Simulation summary

When a Zn atom (bonded to 4 O; 3.52 Å from the defect) at interstitial H (charge -1; as H on metal; nearest metals Ga at 1.6 Å, In at 2.1 Å, Zn at 2.6 Å, Zn at 3.2 Å and Zn at 3.3 Å) in InGaZnO4 (amorphous, quench rate = 3 K/ps) is calculated with LAK on r2SCAN geometries (remark: such values missed their lab check; a learned potential made the glass; usually not the lowest form at this charge; includes a lasting rearrangement of the glass), the ⁶⁷Zn C_Q is -22.4 MHz.